According to HSE06 hybrid DFT, Sr2ZrMoO6 (P21/c) has a sizes of the largest moments within atomic spheres (Mo) of 1.06 μB.
According to HSE06 hybrid DFT, Ca2Cl9Cs3Tl (P-3m1) has a sizes of the largest moments within atomic spheres (Tl) of 0.31 μB.
According to HSE06 hybrid DFT, K2NaZnF6 (Fm-3m) has a sizes of the largest moments within atomic spheres (Zn) of 0.31 μB and a sizes of the largest moments within atomic spheres (F) of 0.17 μB.
According to HSE06 hybrid DFT, Cl6CsHgV (C2) has a sizes of the largest moments within atomic spheres (V) of 1.74 μB.
At the HSE06 hybrid DFT level, O8Ta3V (Cm) shows a sizes of the largest moments within atomic spheres (V) of 2.03 μB.
At the HSE06 hybrid DFT level, CrTa3(PO4)6 (R3) shows a sizes of the largest moments within atomic spheres (Cr) of 2.45 μB.
According to HSE06 hybrid DFT, B2Ba2CuO6 (C2/m) has a sizes of the largest moments within atomic spheres (Cu) of 0.72 μB.
At the HSE06 hybrid DFT level, Al2NiO4 (P4122) shows a sizes of the largest moments within atomic spheres (Ni) of 1.70 μB.